clean TiN(100) surface, tricarbonyl(trimethylenemethane)ruthenium adsorbed on a full inhibitor layer of 1,3-diisopropylimidazol-2-ylidene (bound by IiPr → C9H15N2* + ½ H2; 1.7 per nm²), less one molecule per cell,, 1.78 nm² cell | r2SCAN+rVV10 (remark: not checked against measurements) | molecular adsorption energy (negative if bound): -1.44 eV
amorphous HfO2 with 6.7 OH per nm², carrying the product of O-H* + MoO2Br2 → O-MoO2Br* + HBr, H2 adsorbed, 1.19 nm² cell | r2SCAN+rVV10 (remark: not checked against measurements; one patch of a glass that a learned potential made) | molecular adsorption energy (negative if bound): -0.13 eV